{"compound": "Cs₂PdS₂", "space_group": "Immm, orthorhombic", "method": "LDA", "polycrystalline transverse sound velocity [km/s]": 1.719, "elastic Debye temperature θD [K]": 191.9}
{"compound": "Ta₄Nb₂Mo", "space_group": "Cmmm, orthorhombic", "method": "PET-MAD-S 1.6 (machine-learned potential)", "polycrystalline transverse sound velocity [km/s]": 2.279, "elastic Debye temperature θD [K]": 290.1}
{"compound": "Zr₄Rh₄SbAs₃", "space_group": "P4̄3m, cubic", "method": "r2SCAN", "polycrystalline transverse sound velocity [km/s]": 2.835, "elastic Debye temperature θD [K]": 352.6}
{"compound": "ScMnRuSi2", "space_group": "I-4m2", "method": "PBEsol", "polycrystalline transverse sound velocity [km/s]": 3.512, "elastic Debye temperature θD [K]": 474.8}
{"compound": "Zr4TeSe3", "space_group": "Pmm2", "method": "PBEsol", "polycrystalline transverse sound velocity [km/s]": 3.168, "elastic Debye temperature θD [K]": 383.8}
{"compound": "Fe4CoNi3Pt4", "space_group": "Imm2", "method": "MACE-MPA-0 (machine-learned potential)", "polycrystalline transverse sound velocity [km/s]": 2.625, "elastic Debye temperature θD [K]": 371.0}
{"compound": "K₅RbAu₂Br₄", "space_group": "C2, monoclinic", "method": "PBEsol", "polycrystalline transverse sound velocity [km/s]": 1.356, "elastic Debye temperature θD [K]": 135.9}
{"compound": "W₂Pt₆Cu₃Ag", "space_group": "I4mm, tetragonal", "method": "EAM (force field)", "polycrystalline transverse sound velocity [km/s]": 1.704, "elastic Debye temperature θD [K]": 234.8}
{"compound": "CsRbH₂Br₂Cl₂", "space_group": "C2, monoclinic", "method": "vdW-DF-cx", "polycrystalline transverse sound velocity [km/s]": 1.319, "elastic Debye temperature θD [K]": 141.7}
{"compound": "KNa₂Au₃C₆", "space_group": "C2/m, monoclinic", "method": "r2SCAN", "polycrystalline transverse sound velocity [km/s]": 2.070, "elastic Debye temperature θD [K]": 252.8}
{"compound": "RhPd₃Au₅", "space_group": "Imm2, orthorhombic", "method": "MACE-MPA-0 (machine-learned potential)", "polycrystalline transverse sound velocity [km/s]": 1.622, "elastic Debye temperature θD [K]": 213.0}
{"compound": "TaMo₂W₆", "space_group": "Imm2, orthorhombic", "method": "SevenNet-0 (machine-learned potential)", "polycrystalline transverse sound velocity [km/s]": 1.329, "elastic Debye temperature θD [K]": 177.6}